First-principles data

Crystal & Case & Method & Remark & Result \\
\hline
α-cristobalite SiO2(101) with 4.9 NH2 per nm² & etch step (*O)3Si(OH) + H2O(g) + H2O(g) → (*O)2Si(OH)2 + *OH + H2O(g) (H2O breaking the Si-O back bond, with a second H2O as the proton's relay), 1.63 nm² cell & transition-state theory on HSE06-D3(BJ)//r2SCAN+rVV10 & r2SCAN+rVV10 missed its lab check on barriers; a lower path may exist; the surface is metastable, as it has a lower form & log10 of the rate constant of crossing the barrier in s⁻¹ (from the adsorbed state, 25 °C) -17.3; log10 of the rate constant of crossing the barrier in s⁻¹ (from the adsorbed state, 250 °C) -5.0; log10 of the rate constant of crossing the barrier in s⁻¹ (from the adsorbed state, 600 °C) 1.5 \\
β-Si$_{3}$N$_{4}$(0001) slab with 6.0 NH$_{2}$ and 6.0 NH surface sites per nm² & reaction N-H* + SiH2(NMe2)2 → N-SiH2(NMe2)* + HNMe2 (first ligand exchange), 1.50 nm² surface cell & transition-state theory on rev-vdW-DF2//r2SCAN+rVV10 & r2SCAN+rVV10 missed its lab check on barriers; a higher saddle may lie on the way & log10 of the rate constant of crossing the barrier in s⁻¹ (from the adsorbed state, 100 °C) -2.2; log10 of the rate constant of crossing the barrier in s⁻¹ (from the adsorbed state, 200 °C) 0.6; log10 of the rate constant of crossing the barrier in s⁻¹ (from the adsorbed state, 300 °C) 2.5; log10 of the rate constant of crossing the barrier in s⁻¹ (from the adsorbed state, 400 °C) 3.8 \\